Co3CrI8 (Cc) / r2SCAN+U+rVV10 / largest local moment 3.72 μB / J_s 0.00 T / FM stabilisation energy against the most favourable competing order -9 meV per magnetic atom
Ba2MnO6Tc (Fm-3m) / r2SCAN+U / largest local moment 4.17 μB / J_s 0.34 T / absolute value of the spin polarization at E_F 98 % / FM stabilisation energy against the most favourable competing order 53 meV per magnetic atom
VNi2Ru (P4/mmm) / r2SCAN meta-GGA / largest local moment 0.42 μB / J_s 0.18 T / absolute value of the spin polarization at E_F 53 %
MnPtCl6 (R-3) / r2SCAN meta-GGA / largest local moment 4.36 μB / J_s 0.00 T / FM stabilisation energy against the most favourable competing order -10.8 meV per magnetic atom
CuF6Mo (P-1) / r2SCAN+U / largest local moment 1.05 μB / J_s 0.11 T
CoF3Tl (Pm-3m) / r2SCAN+U / largest local moment 2.65 μB / J_s 0.00 T / FM stabilisation energy against the most favourable competing order -41 meV per magnetic atom
CrS3U (Pnma) / r2SCAN meta-GGA / largest local moment 3.13 μB / J_s 0.71 T / absolute value of the spin polarization at E_F 100 % / FM stabilisation energy against the most favourable competing order 15 meV per magnetic atom
CoMg3O4 (I4/mmm) / r2SCAN+U / largest local moment 2.58 μB / J_s 0.00 T / FM stabilisation energy against the most favourable competing order -66 meV per magnetic atom
Sr2AlWO6 (I4/mmm) / r2SCAN+U / largest local moment 0.41 μB / J_s 0.00 T / FM stabilisation energy against the most favourable competing order -25 meV per magnetic atom
RbLiFeTe2 (I-4m2) / r2SCAN meta-GGA / largest local moment 3.34 μB / J_s 0.00 T / FM stabilisation energy against the most favourable competing order -182 meV per magnetic atom
thortveitite-type manganese pyrophosphate (C2/m) / r2SCAN meta-GGA / largest local moment 4.22 μB / J_s 0.00 T / FM stabilisation energy against the most favourable competing order -5 meV per magnetic atom
GeNiU (Pnma) / DFT (PBEsol) / largest local moment 0.66 μB / J_s 0.00 T / absolute value of the spin polarization at E_F 0.0 % / FM stabilisation energy against the most favourable competing order -7 meV per magnetic atom